DFT results

HSE06 run on Ir3S8 (R-3) finished: electronic DOS in a window of about ±0.4 eV centered on the Fermi energy = 0.177 states/eV per atom
AM05 run on tetragonal Pd₂AgCu₅ (I4/mmm), neutral silver antisite on the copper site (next to 2 Ag, 6 Cu and 4 Pd), 32-atom cell finished: electronic DOS in a window of about ±0.4 eV centered on the Fermi energy = 0.331 states/eV per atom
SCAN+rVV10 run on B20 nickel monosilicide finished: electronic DOS in a window of about ±0.4 eV centered on the Fermi energy = 0.337 states/eV per atom
HSE06 run on orthorhombic Cu₃SbTe₄ (Pmn2₁) finished: electronic DOS in a window of about ±0.4 eV centered on the Fermi energy = 0.218 states/eV per atom
PBEsol run on orthorhombic ScHfPt (Pnma), neutral interstitial oxygen atom, 24-atom cell finished: electronic DOS in a window of about ±0.4 eV centered on the Fermi energy = 0.684 states/eV per atom
HISS run on orthorhombic Pd₃S (Cmcm), sulfur-site bromine, 1 in 8 finished: electronic DOS in a window of about ±0.4 eV centered on the Fermi energy = 0.291 states/eV per atom
LDA run on monoclinic Ti₃CuAl₂ (P2/m), neutral vacant aluminum site (site 2 of 3), 24-atom cell finished: electronic DOS in a window of about ±0.4 eV centered on the Fermi energy = 1.073 states/eV per atom
PBEsol run on trigonal Ru₂RhCo₅ (P3m1), cobalt-site nickel (next to 12 Co), 20% Ni (remark: doubtful) finished: electronic DOS in a window of about ±0.4 eV centered on the Fermi energy = 1.148 states/eV per atom, electron spin polarization in an energy window around EF = -19.00 %, total magnetic moment per cell = 4.967 μB, max. atomic spin moment ms = 1.831 μB
r2SCAN-L run on triclinic Au₅GaSn₄ (P1), neutral tin antisite on the gold site (site 5 of 5), 30-atom cell finished: electronic DOS in a window of about ±0.4 eV centered on the Fermi energy = 0.397 states/eV per atom
MS-B86bl run on Heusler MnCo₂Sn, tin-site magnesium, 1 in 8 finished: electronic DOS in a window of about ±0.4 eV centered on the Fermi energy = 0.606 states/eV per atom, electron spin polarization in an energy window around EF = 25.30 %, total magnetic moment per cell = 38.98 μB, max. atomic spin moment ms = 3.314 μB
r2SCAN+SOC run on tetragonal CaRhGa₃ (I4mm), gallium-site lithium (8-fold site), 1 in 15 finished: electronic DOS in a window of about ±0.4 eV centered on the Fermi energy = 0.463 states/eV per atom
PBEsol run on rhombohedral Mg₄Rh₃Ni (R-3m), magnesium-site zinc (next to 3 Ni and 5 Rh), 1 in 16 finished: electronic DOS in a window of about ±0.4 eV centered on the Fermi energy = 0.630 states/eV per atom
PBEsol run on monoclinic La₆As₂SeS₃ (C2/m), neutral sulfur self-interstitial, 36-atom cell finished: electronic DOS in a window of about ±0.4 eV centered on the Fermi energy = 0.396 states/eV per atom
BEEF-vdW run on orthorhombic Ga₂In₂B₂AsSb₅ (Pmm2) finished: electronic DOS in a window of about ±0.4 eV centered on the Fermi energy = 0.054 states/eV per atom
HSE06 run on BaIr2PdGa4 (R-3m), neutral Pd vacancy, 32-atom cell finished: electronic DOS in a window of about ±0.4 eV centered on the Fermi energy = 0.323 states/eV per atom
r2SCAN run on Pt3Pd13 (Amm2), Au substituting for Pd (site 2 of 7), 1 in 26 finished: electronic DOS in a window of about ±0.4 eV centered on the Fermi energy = 1.578 states/eV per atom
r2SCAN run on monoclinic LiCu₈ (C2/m) finished: electronic DOS in a window of about ±0.4 eV centered on the Fermi energy = 0.283 states/eV per atom
BEEF-vdW run on monoclinic Hf₃Ni₄Ge₂Si₂ (C2/m), silicon-site indium, 1 in 6 finished: electronic DOS in a window of about ±0.4 eV centered on the Fermi energy = 0.419 states/eV per atom
r2SCAN+SOC run on hexagonal Hf₅Pt₃ (P6₃/mcm) finished: electronic DOS in a window of about ±0.4 eV centered on the Fermi energy = 0.743 states/eV per atom
HSEsol run on cubic In₃Sn (Pm-3m), neutral vacant indium site, 32-atom cell (remark: doubtful) finished: electronic DOS in a window of about ±0.4 eV centered on the Fermi energy = 0.475 states/eV per atom
PBEsol run on orthorhombic ScTeS (Cmcm), tellurium-site iodine, 1 in 12 finished: electronic DOS in a window of about ±0.4 eV centered on the Fermi energy = 0.334 states/eV per atom
r2SCAN+D3(BJ)-ATM+SOC run on hexagonal Y₈Ru (P-62m), neutral vacant yttrium site (14-fold site), 27-atom cell finished: electronic DOS in a window of about ±0.4 eV centered on the Fermi energy = 1.224 states/eV per atom
r2SCAN+SOC run on hexagonal LaYSc₆ (P-6m2) finished: electronic DOS in a window of about ±0.4 eV centered on the Fermi energy = 1.605 states/eV per atom
r2SCAN run on cubic Nb₁₂Bi₃Sb (Fm-3) finished: electronic DOS in a window of about ±0.4 eV centered on the Fermi energy = 0.575 states/eV per atom, Nb₃Bi–Nb₃Sb mixing energy (Pm-3n endmembers as reference) = 0.313 meV per atom